Simulation summary

PBEsol ΔSCF on r2SCAN+rVV10 geometries gives a Cl atom (in Cl3Si; bonded to Si, and to Hf of the surface; one of 2 alike) of reacted SiCl4 (split into Cl3Si (on Hf and O) and Cl (with no bond to the surface)) on hydroxylated m-HfO$_{2}$($\bar{1}$11) surface with terminal OH, bridging OH and H$_{2}$O coverages of 2.3, 2.3 and 2.3 nm⁻² (coverage 0.76 per nm²) (remark: not checked against measurements; other products may be lower) a Cl 2p3/2 XPS chemical shift referenced to the Cl atom bonded to Si in the free SiCl$_{4}$ molecule of -2.60 eV.
PBEsol ΔSCF on r2SCAN+rVV10 geometries predicts that a Cl atom (in BCl2; bonded to B; one of 2 alike) of reacted BCl3 (split into CH3BCl2 (with CH3 from the slab, with no bond to the surface) and Cl (on Si)) on amorphous SiO$_{2}$ terminated with 2.1 OSiMe3 and 2.1 OH per nm² (coverage 0.69 per nm²) (remark: not checked against measurements; one small patch, and a learned potential made the glass; the surface is metastable, as it has a lower form; other products may be lower) has a Cl 2p3/2 XPS chemical shift referenced to the Cl atom bonded to B in the free BCl$_{3}$ molecule of -1.83 eV.
PBEsol ΔSCF on r2SCAN+rVV10 geometries predicts that a Cl atom (bonded to Ta, and to Zn of the surface) of intact adsorbed TaCl5 on clean surface of InGaZnO$_{4}$ in the amorphous phase (coverage 0.86 per nm²) (remark: not checked against measurements; one small patch, and a learned potential made the glass; partly dissociated, with a bond stretched by over 18%; a bond of the surface opens) has a core-level Cl 2p3/2 binding-energy shift relative to Cl bonded to Ta in gaseous TaCl$_{5}$, a mean over 5 such atoms of -1.02 eV.
r2SCAN ΔSCF on r2SCAN+rVV10 geometries predicts that a Cl atom (bonded to As of the surface) of reacted Cl2 (split into Cl (on As) and Cl (on Ga)) on clean GaAs(110) (coverage 0.74 per nm²) (remark: not checked against measurements; other products may be lower) has a ΔBE(Cl 2p3/2) vs. Cl bonded to Cl in Cl$_{2}$(g) of -4.24 eV, a Cl 2p3/2 initial-state shift vs Cl bound to Cl in gaseous Cl$_{2}$ of -1.28 eV and a final-state effect on the chlorine 2p3/2 core-level shift from chlorine bonded to another Cl atom in an isolated Cl$_{2}$ molecule of -2.96 eV.